With r²SCAN, we obtain for Mg₂Zn₄Ga₅ in Immm, #71 an Im ε_inter at ħω = 3 eV of 9.2 and an Im ε_inter at ħω = 5 eV of 1.7.

Calculations on CeEr₃S₆ in P2₁/m, #11 with r²SCAN yield a μ_Ce (excl. Er 4f moments) of 0.99 Bohr magnetons.

With r²SCAN, we obtain for KHgAsO₄ in I-4, #82 an E_above_hull of 40 meV atom⁻¹, a cohesive energy of 3.50 eV per atom, a ρ_calc of 4.61 g cm⁻³ and a formation energy with SOC of -1.278 eV per atom.

Calculations on C₁₄H₁₃N₃ in P-1, #2 with r2SCAN+rVV10 yield a closest H–N contact distance of 1.02 Å, a closest C–H contact distance of 1.08 Å, a closest C–N contact distance of 1.16 Å and a C–C nearest-neighbor distance of 1.38 Å.

Calculations on LiMnO₂ in Pmmn, #59 with r2SCAN+U yield a mh* (∥ b) of 0.42 m_0, a hole effective mass along the a axis of 2.3 m_0 and a hole mass parallel to the c-axis of 50 m_0.

Calculations on PbY₂I₂ in P-3m1, #164 with r2SCAN+rVV10 yield a ΔEf of -1.26 eV per atom.

Calculations on C₁₄H₉ClF₂O₂S in P-1, #2 with r2SCAN+rVV10 shifted to the HSE06 gap yield an index of refraction at 589 nm approximately perpendicular to the bc-plane of 1.61, a n (λ = 589 nm, E at 34° to c) of 1.87 and a n(589 nm) at 26° from the b axis of 1.92.

Calculations on Fr₂MnPo₂ in Ibam, #72 with r2SCAN+rVV10 shifted to the HSE06 gap yield a calculated energy difference ΔE (absorption onset minus band gap) of 0.24 eV, a direct absorption edge (α = 10 μm⁻¹) of 2.92 eV, an α_dir(589 nm) of 0.00 per μm and an ideal PCE at 0.5 μm absorber thickness (direct transitions only) of 15.6 %.

Calculations on Cr₅Te₆Se₂ in C2/m, #12 with r²SCAN yield an average Cr Bader charge of 1.04 e, an average Te Bader charge of -0.61 e and an average Se Bader charge of -0.78 e.

With r²SCAN, we obtain for SrPt₂In₅ in Immm, #71 an unscreened intraband plasma energy of 4.69 eV, a minimum unscreened plasma energy over polarizations of 4.25 eV, a lowest plasmon energy of 12.11 eV, a LSPR quality factor −ε′/ε″ (λ = 633 nm) of 0.46, an αs (opaque sample) of 36 % and a T_lum (film thickness 10 nm) of 22 %.

With r²SCAN, we obtain for Pt2AuZn5 in I4/mmm a partial DOS of Pt 5d states at EF per eV and Pt atom of 0.25, a partial DOS of Au 5d states at EF per eV and Au atom of 0.071 and a partial DOS of Zn 3d states at EF per eV and Zn atom of 0.007.

Calculations on LaNi₄P₁₂ in Im-3, #204 with r²SCAN yield an incompressibility of 126 GPa.

With r²SCAN, we obtain for CuAuZn₆ in P-1, #2 an elastic constant C24 of -4.6 GPa, an elastic constant C25 of 3.4 GPa, an elastic constant C26 of -5.0 GPa, an elastic constant C34 of -3.7 GPa, an elastic constant C35 of -1.6 GPa and an elastic constant C36 of 5.2 GPa.

With r2SCAN+rVV10, we obtain for OsBr₂F₂ in Cmmm, #65 a principal EFG component Vzz at the Br site of -37.3 ×10²¹ V/m², an electric field gradient asymmetry η at the bromine nucleus of 0.48, a Br quadrupolar coupling constant CQ (absolute value) of 279 MHz, a Br NQR frequency ν_NQR (highest line) of 144 MHz, a principal EFG component Vzz at the F site of 11.9 ×10²¹ V/m² and an electric field gradient asymmetry η at the fluorine nucleus of 0.04.

With r²SCAN, we obtain for the 99Ru Mössbauer spectrum of Nb3Ru4Zn in P4/mmm a ruthenium isomer shift referenced to metallic ruthenium of -0.12 mm/s, a Ru quadrupole coupling constant of 0.13 mm/s, a principal EFG component Vzz at the Ru site of 1.72 ×10²¹ V/m² and an electric field gradient asymmetry η at the ruthenium nucleus of 0.76.

With r²SCAN, we obtain for Zr₂CN in C2/c, #15 an atomic volume of 12.6 Å³ per atom.